First-principles data

- C14H12BNO8 (P-1, triclinic): r²SCAN+rVV10 per-atom electron population of the occupied O(2p) states 4.8, oxygen 2p band centre (filled states only, valence band top at zero) -3.15 eV, per-atom electron population of the occupied N(2p) states 3.5, nitrogen 2p band centre (filled states only, valence band top at zero) -5.91 eV
- LaAsO (P21/m): r²SCAN per-atom electron population of the occupied La(5d) states 1.3, normalized first moment of the occupied La 5d projected density of states about EF -3.95 eV, per-atom electron population of the occupied La(4f) states 0.2, normalized first moment of the occupied La 4f projected density of states about EF -3.14 eV, per-atom electron population of the occupied As(4s) states 1.7, normalized first moment of the occupied As 4s projected density of states about EF -10.77 eV
- LaAuAs (P3m1, trigonal): r²SCAN per-atom electron population of the occupied As(4s) states 1.6, normalized first moment of the occupied As 4s projected density of states about EF -11.73 eV, per-atom electron population of the occupied As(4p) states 3.8, normalized first moment of the occupied As 4p projected density of states about EF -3.68 eV
- Cs2Li2US4 (C2/m, monoclinic): r²SCAN+rVV10 per-atom electron population of the occupied Cs(5p) states 5.9, cesium 5p band centre (filled states only, valence band top at zero) -9.37 eV, per-atom electron population of the occupied U(6d) states 2.4, per-atom electron population of the occupied U(5f) states 2.9, uranium 5f band centre (filled states only, valence band top at zero) -1.11 eV, per-atom electron population of the occupied S(3p) states 4.9